Task: estimate the transition-state theory on PBEsol with r2SCAN+rVV10's prefactor result for a single Mo adatom on the Al_0.75Si_0.25 top layer of Al(111) (remark: not checked against measurements; the adatom is metastable, as it's lower once it enters or rearranges the surface; the added element's arrangement is assumed; the prefactor is assumed, and may be tenfold off).
Answer: per-path rate constant for adatom exchange with a surface atom at 25 °C 1.4e+10 s⁻¹, per-path rate constant for adatom exchange with a surface atom at 100 °C 5.2e+10 s⁻¹ and per-path rate constant for adatom exchange with a surface atom at 250 °C 2.3e+11 s⁻¹

Task: estimate the transition-state theory on PBEsol with r2SCAN+rVV10's prefactor result for a single Mn adatom on the Mo(211) surface (remark: the same calculation in r2SCAN+rVV10 missed its lab check on barriers; the prefactor is assumed, and may be tenfold off).
Answer: per-path rate constant for adatom exchange with a surface atom at 25 °C 1e-11 s⁻¹, per-path rate constant for adatom exchange with a surface atom at 100 °C 5.3e-07 s⁻¹, per-path rate constant for adatom exchange with a surface atom at 250 °C 0.12 s⁻¹ and per-path rate constant for adatom exchange with a surface atom at 400 °C 120 s⁻¹